Simulation summary

WAl5 [P6322] was studied in r2SCAN + spin-orbit coupling (remark: The undoped crystal's own electrons and holes change the coefficient by 10 μV/K or more up to 10²¹ per cm³ at 300 K, up to 10²¹ at 600 K and up to 10²¹ at 900 K, and the second set's often at heavier doping and lower temperature too. Those values, of which some even have their sign reversed, hang on the overlap, and on giving electrons and holes the same relaxation time. HSE06 gives these bands no gap), where its undoped conductivity over relaxation time (a, 300 K) equals 360 ×10¹⁸ per Ω m s, its undoped conductivity over relaxation time (a, 600 K) equals 360 ×10¹⁸ per Ω m s, its undoped conductivity over relaxation time (a, 900 K) equals 360 ×10¹⁸ per Ω m s, its undoped conductivity over relaxation time (c, 300 K) equals 260 ×10¹⁸ per Ω m s, its undoped conductivity over relaxation time (c, 600 K) equals 260 ×10¹⁸ per Ω m s and its undoped conductivity over relaxation time (c, 900 K) equals 260 ×10¹⁸ per Ω m s.
AgAsO4 [C2/c] (at 300 K) was studied in r²SCAN, where its lattice thermal conductivity (a) equals 13 W/(m K), its lattice thermal conductivity (b) equals 4.4 W/(m K) and its lattice thermal conductivity (c) equals 10 W/(m K).